Computed values

According to EAM (force field), CoPtNi (P3m1) has a volume of 12.2 Å³ per atom.

At the r²SCAN level, WMoO6 (Cmm2) (uniaxially strained by +3% along [001]) shows a volume of 14.3 Å³ per atom.

At the SevenNet-0 (machine-learned potential) level, Ta8Nb2C5 (C2/m) shows a volume of 14.1 Å³ per atom.

According to GGA-PBE, TaNb3P4 (Cmmm) has a volume of 16.3 Å³ per atom.